1. Ag2GeSiS4 (space group Fmm2): DFT-LDA effective mass of electrons 0.37 m_0
2. YBrCl₂ (space group P1): r2SCAN+D3(BJ)-ATM calculated bandgap energy 4.59 eV
3. Sb₄BNAs₄ (space group I4̄): HSE06 hybrid DFT (remark: without LO-TO splitting) highest Γ-point phonon frequency 632 cm⁻¹
4. ScHfRuCo (space group F4̄3m): DFT-LDA volume 15.1 Å3/atom
5. Ag2MnPbS4 (space group I-42m): HSE06 hybrid DFT (remark: doubtful: it relaxed to a cell whose proportions differ from the given one's by over 8%) net spin moment 0.62 μ_B/atom
6. Cd₆SeTe₃S₂ (space group C2): DFT (PBEsol) ΔEf -0.37 eV per atom
7. Mg3GaN (space group Pm-3m): PET-OMAD-S (machine-learned potential) (remark: without LO-TO splitting) highest Γ-point phonon frequency 482 cm⁻¹
8. Ag₂Cu₃Ge (space group R3̄m): DFT (PBEsol) bulk modulus B0 137 GPa